With PBE+rVV10L, we obtain for Ga2TeSe (P3m1) (remark: doubtful: it includes the strain energy of another functional's geometry) an energy measured from that of the P$\bar{6}$m2 ordering with an unlike-pair fraction of 30% of 0.132 meV/atom.
Calculations on Mo1 S1 Se1 (P$\bar{3}$m1) (P$\bar{3}$m1 ordering, 25% unlike pairs) with PET-OMAD-S+D3(BJ) (machine-learned potential) yield an energy measured from that of the P$\bar{6}$m2 ordering with an unlike-pair fraction of 30% of -2.508 meV/atom.